Simulation summary

crystal & space group & system & method & remark & result \\
\hline
Pb4Cd2Se5Te & P-3m1 & - & LAK & - & hole effective mass (harmonic mean over directions) 0.253 m_e \\
KSn2Se2S2 & P1 & - & LC-ωPBE & doubtful: it includes the strain energy of another functional's geometry & ΔE_mix vs. Cm KSn2Se4 and Cm KSn2S4 4.251 meV per atom \\
Ti5In2Sb & I4/mmm & (100) facet, film thickness 4.1 Å & WC & doubtful: it includes the strain energy of another functional's geometry & surface energy σ 1.57 J m⁻² \\
B5P2AsSb2 & P1 & - & r²SCAN & - & bulk modulus 134 GPa \\